{"compound": "triclinic SrAsP2", "space_group": "P-1", "method": "PET-OMAD-S (machine-learned potential)", "G_VRH [GPa]": 25.96, "VRH-averaged elastic modulus E [GPa]": 65.54, "ν_VRH": 0.262, "polycrystalline longitudinal sound velocity [km s⁻¹]": 4.436, "aggregate shear-wave velocity VS [km s⁻¹]": 2.518, "elastic Debye temperature θD [K]": 294.1}
{"compound": "tetragonal Zr8In4Zn3Ga", "space_group": "I4/mmm", "method": "DFT (r2SCAN)", "atomic volume [Å^3/atom]": 20.1}